First-principles data

The Ge<sub>Si</sub> defect (6-fold site) in MoTi<sub>2</sub>C<sub>2</sub>Si (P3m1, No. 156) (1 in 8) was studied in mBEEF (remark: doubtful: it includes the strain energy of another functional's geometry), where its substitution energy equals -0.09 eV. Ca5Ag3 (Fmmm) was studied in r2SCAN+D3(BJ), where its DOS within ~0.4 eV of E<sub>F</sub> equals 0.650 states/eV per atom. A neutral Co vacancy in Hf3Co2Zn3 (P31m) (24-atom cell, from the pure elements) was studied in PBEsol, where its defect formation enthalpy ΔH<sub>f</sub> equals 1.06 eV. Within AM05, the neutral Ga<sub>Sb</sub> defect in titanium niobium gallium antimonide Ti<sub>7</sub>Nb<sub>3</sub>Ga<sub>3</sub>Sb<sub>3</sub> (P-62m, No. 189) (32-atom cell) is found to have a DOS within ~0.4 eV of E<sub>F</sub> of 0.871 states/eV per atom. Within HSE06, Fe<sub>2</sub>Co<sub>2</sub>Ni<sub>3</sub>Au<sub>5</sub> intermetallic (Cm, No. 8) is found to have a magnetic moment per atom of 1.13 μB/atom. Within HSEsol, the manganese selenide MnSe (P4/nmm, No. 129) is found to have a maximum site-projected spin moment of 4.280 Bohr magnetons. Within LAK, the indium aluminum phosphide InAl<sub>2</sub>P<sub>3</sub> (P3m1, No. 156) is found to have a theoretical largest eigenvalue gap in the neighborhood of the Fermi level of 1.920 eV and a theoretical gap between the highest occupied and lowest unoccupied levels of 1.920 eV. The Pb<sub>Ag</sub> defect (13-fold site) in Ag<sub>2</sub>Cu intermetallic (P4/nmm, No. 129) (1 in 16) was studied in r2SCAN+SOC, where its DOS within ~0.4 eV of E<sub>F</sub> equals 0.276 states/eV per atom. The (010) surface of lead cadmium tin telluride Pb<sub>3</sub>CdSnTe<sub>5</sub> (Cm, No. 8) (4.5 Å film) was studied in HSE06, where its mean nearest-neighbour distance equals 2.947 Å, its film thickness measured between the outermost atomic centers equals 2.594 Å and its minimum nearest-neighbour distance equals 2.907 Å. Within rVV10, a two-dimensional (2D) nanosheet of CoTeMoO<sub>6</sub> (P2<sub>1</sub>2<sub>1</sub>2, No. 18) (1 layer) (remark: not the ground state) is found to have a theoretical energy band gap of 0.64 eV. Within HSE06, the P<sub>Zn</sub> defect in zinc vanadium oxide ZnV<sub>2</sub>O<sub>4</sub> (I4<sub>1</sub>/amd, No. 141) (1 in 4) (remark: not the ground state; doubtful: it includes the strain energy of another functional's geometry) is found to have a substitution energy of 2.85 eV. The neutral v<sub>Ga</sub> defect in Ca<sub>2</sub>LaCu<sub>4</sub>Ga<sub>2</sub> intermetallic (C2/m, No. 12) (27-atom cell) was studied in r2SCAN, where its DOS within ~0.4 eV of E<sub>F</sub> equals 0.567 states/eV per atom. Within r2SCAN+D3(BJ)-ATM, a two-dimensional (2D) nanosheet of Sn<sub>2</sub>HfS<sub>3</sub>Se<sub>3</sub> (R3, No. 146) (1 layer) is found to have a heat of formation of -0.79 eV/atom. The (100) surface of TiAl<sub>5</sub> intermetallic (C2/m, No. 12) (11.7 Å film) was studied in MACE-MPA-0 (machine-learned potential), where its surface energy equals 1.09 J/m2. Within TM, the (11-20) surface of NaScS2 (R-3m) (7.4 Å film) (remark: doubtful: it includes the strain energy of another functional's geometry) is found to have a surface energy of 0.90 J/m2. Within HSE12, Zn<sub>2</sub>OSe (I-42d, No. 122) is found to have a theoretical energy band gap of 2.14 eV. Fe<sub>5</sub>SbAs<sub>3</sub> (Imm2, No. 44) was studied in PBEsol+DMFT, where its theoretical energy band gap equals 0.00 eV. The (001) surface of ZrNbSn (I4/mmm) (15.4 Å film) was studied in rMS-RPBEl, where its DOS within ~0.2 eV of E<sub>F</sub> equals 0.694 states/eV per atom. Within HISS, Fr$_2$I$_6$Th (10$\bar{1}$0) (P$\bar{3}$m1, #164) (21.8 Å thick film) is found to have a theoretical smallest direct gap of 4.452 eV. The (010) surface of magnesium nickel silicide MgNiSi (Pnma, No. 62) (5.9 Å film) was studied in HSE06, where its DOS within ~0.2 eV of E<sub>F</sub> equals 0.286 states/eV per atom. Within r2SCAN, ordered Sc<sub>3.5</sub>Ga<sub>1.5</sub>N (Cmmm, No. 65) is found to have an a of 4.383 Å, a length of lattice vector b of 21.99 Å and a length of lattice vector c of 4.284 Å. Within WC, the (11-20) surface of TiPd<sub>4</sub>Al<sub>3</sub> intermetallic (R-3m, No. 166) (6.5 Å film) is found to have a work function φ of 4.40 eV. Within SCAN, the barium iridium gallium nitride Ba<sub>2</sub>IrGaN (P4/mmm, No. 123) (remark: doubtful: the cell's symmetry or starting geometry may have kept it from a lower structure) is found to have a DOS within ~0.4 eV of E<sub>F</sub> of 0.568 states/eV per atom. Within HISS, the Bi<sub>Ta</sub> defect (site 3 of 3) in tantalum niobium nitride Ta<sub>3</sub>Nb<sub>4</sub>N<sub>7</sub> (P3m1, No. 156) (16.7% Bi) (remark: doubtful) is found to have a total spin moment per cell of 0.248 Bohr magnetons and a maximum site-projected spin moment of 0.025 Bohr magnetons. Within HISS, Mg substituting for V in VIr3 (Pm-3m) (1 in 8) is found to have a DOS within ~0.4 eV of E<sub>F</sub> of 0.306 states/eV per atom. Within r2SCAN, the neutral S<sub>Se</sub> defect in ordered ScSe<sub>0.8</sub>S<sub>0.2</sub> (I4/m, No. 87) (30-atom cell) is found to have an avg. 1NN radial relaxation around the defect (+ outward, − inward) of -0.107 Å and a maximum atomic displacement in the host lattice of 0.124 Å. Within r2SCAN, FeCo<sub>2</sub>NiPd intermetallic (P-1, No. 2) (remark: doubtful: it includes the strain energy of another functional's geometry) is found to have a mixing enthalpy with respect to C2/m FeCo<sub>2</sub>Ni<sub>2</sub> and C2/m FeCo<sub>2</sub>Pd<sub>2</sub> of 12.94 meV/atom. The Sr<sub>La</sub> defect in lanthanum gold silicide LaAuSi (P-6m2, No. 187) (1 in 8) was studied in PBEsol, where its substitution energy equals 0.66 eV. Within PBEsol+D3, the (110) surface of CsIF (I4/mmm, No. 139) (9.3 Å film) is found to have an electron affinity of 3.06 eV. Within r2SCANh, the neutral v<sub>Hg</sub> defect in mercury rhodium fluoride HgRhF<sub>6</sub> (R-3, No. 148) (32-atom cell) is found to have a theoretical largest eigenvalue gap in the neighborhood of the Fermi level of 1.166 eV, a theoretical gap between the highest occupied and lowest unoccupied levels of 0.086 eV, a total spin moment per cell of 6 Bohr magnetons and a maximum site-projected spin moment of 0.952 Bohr magnetons. Within r2SCAN+D3(BJ)+SOC, the Lu<sub>Nb</sub> defect in AlNb<sub>2</sub>C MAX phase (P6<sub>3</sub>/mmc, No. 194) (1 in 16) is found to have a DOS within ~0.4 eV of E<sub>F</sub> of 0.338 states/eV per atom. BaCaO2 (P-6m2) was studied in r2SCAN, where its a equals 3.544 Å, its length of lattice vector c equals 6.275 Å, its crystal density equals 5.094 g/cc, its mean nearest-neighbour distance equals 2.538 Å and its average distance between Ca and its 6 nearest neighbours equals 2.494 Å.